DFT results

crystal  symmetry  system  theory  remark  result  experiment
CdBe2S2Se  Imm2  -  PBEsol  doubtful  harmonic average of the effective mass of holes over crystal directions 0.741 mₑ  -
orthorhombic SrMgPdSnGe  C2221, orthorhombic  -  rev-vdW-DF2  -  atomic volume 23.6 Å^3/atom  -
orthorhombic MgHf2Pt2 intermetallic  Immm, orthorhombic  -  r2SCAN  -  mean density of states in a window of roughly ±0.2 eV centred on E_F 0.584 states/eV per atom; polarization-averaged intraband plasma energy 4.355 eV; direction-averaged resistivity scaling figure of merit (ρ_0λ) 15.03 10⁻¹⁶ Ω m²  -
monoclinic Zn6Te5S  Cm, monoclinic  -1% (001) biaxial strain  r2SCAN+D3(BJ)  -  atomic volume 26.4 Å^3/atom  -
tetragonal CuGa3As2Te2  P-4m2, tetragonal  -  PET-OMat-S (machine-learned potential)  without LO-TO splitting  highest-frequency Γ mode without LO–TO splitting 245 cm⁻¹  -
tetragonal CdPbAs2 (cadmium lead arsenide)  I-42d, tetragonal  -  PBEsol  metallic, and in good metals electrons carry most of the heat; the lattice part leaves out scattering by electrons, so may be too high  min. optical phonon freq. at Γ (imag. as negative) 34.45 cm⁻¹; average lattice thermal conductivity at 300 K 6.483 W/(m K); phonon thermal conductivity κ_ph in the plane normal to c at 300 K 6.271 W/(m K); lattice thermal conductivity in the c direction at 300 K 6.908 W/(m K); mean κ_lat of the monoisotopic crystal at T = 300 K 6.547 W/(m K)  -
Cd3Zn3Te5Se  Cm  -  HSE06  -  electron effective mass 0.41 mₑ  -
trigonal Nb4V2C3 (niobium vanadium carbide)  P31m, trigonal  -  HISS  -  calculated bandgap 0.00 eV  -
tetragonal ordered CoGa0.5Al0.5  P4/mmm, tetragonal  -  optB88-vdW  -  mean density of states in a window of roughly ±0.2 eV centred on E_F 0.650 states/eV per atom; mean Fermi speed 2.381 10⁵ m/s  -
hexagonal ZnS (zinc sulfide)  P63mc, hexagonal  external pressure of 5 GPa  HSE06  -  calculated direct gap E_g,dir 3.679 eV  ZnS (β, F-43m) at ambient pressure: band gap 3.6 eV (0 K)
tetragonal CsBe4P3 (cesium beryllium phosphide)  P4/mmm, tetragonal  under uniaxial strain of +1% in the [100] direction  r2SCAN  -  strain energy 0.788 meV atom⁻¹; longitudinal stress in uniaxial tension (+) or compression (−) 1.464 GPa  -
Sb3GaS4Te2  Cm  -  SevenNet-0 (machine-learned potential)  -  atomic volume 32.8 Å^3/atom  -
Mg2Cd2Se2TeS  P1  -  TASK  -  electron effective mass 0.26 mₑ  -
trigonal Mn5Ge (manganese germanide)  P-3m1, trigonal  -  HSE06  -  B_0 59 GPa  -
tetragonal ordered SrS0.2Se0.8  I4/mmm, tetragonal  external pressure of 1 GPa  r2SCAN  -  calculated bandgap 2.64 eV  -
rhombohedral ZrPdSi2 (zirconium palladium silicide)  R-3m, rhombohedral  -  SG4  -  mean density of states in a window of roughly ±0.2 eV centred on E_F 0.264 states/eV per atom; mean Fermi speed 5.280 10⁵ m/s; polarization-averaged intraband plasma energy 3.754 eV; intraband plasma frequency ω_p (E ∥ ab) 3.581 eV; Drude plasma energy ħω_p along the c axis 4.078 eV; direction-averaged resistivity scaling figure of merit (ρ_0λ) 20.96 10⁻¹⁶ Ω m²  -